DFT results

grain-boundary diffusion of Al in the fcc Cu Σ5 (001) twist boundary by DFT-PBEsol (remark: the same calculation in r2SCAN missed its lab check; may depend on the cell's width) => migration barrier of the Al_Cu–V_Cu complex in the [1̄30] direction 0.32 eV, E_m of the Al interstitial/interstitialcy along [310] 0.51 eV, E_m of the Al interstitial/interstitialcy along [1̄30] 0.51 eV